rhombohedral Ca2Au3Sb3O8 (space group R32, #155), on the lattice of Sr2Au3Sb3O8 by PBE => mean distance to the nearest neighbour 2.248 Å, mean distance from the Ca site to its 8 nearest neighbours 2.748 Å
orthorhombic CdZn6O7 (space group Imm2, #44), +2.4% biaxial strain in the (010) plane, other dimensions held by PBEsol => mean distance to the nearest neighbour 2.015 Å, shortest distance from O to its first shell of neighbours 1.990 Å, longest distance from O to its first shell of neighbours 2.210 Å